evGW0@r2SCAN gives ordered Mg0.5Cd0.25Zn0.25Te [Cm, No. 8] a theoretical lowest direct band-gap energy E_dir of 2.802 eV. evGW@r2SCAN gives ordered Y3Sc0.5Ga0.5N4 [P2/m, No. 10] a theoretical lowest direct band-gap energy E_dir of 0.980 eV and a median optical transition energy of 5.417 eV. HISS predicts that Li3PSe4 [Pmn2_1, No. 31] (biaxially strained by -2.4% in the (010) plane) has a theoretical lowest direct band-gap energy E_dir of 3.329 eV. HSE06 hybrid DFT predicts that ordered Mg0.5Zn0.5In2O4 [Amm2, No. 38] has a theoretical lowest direct band-gap energy E_dir of 2.726 eV and a median optical transition energy of 9.347 eV.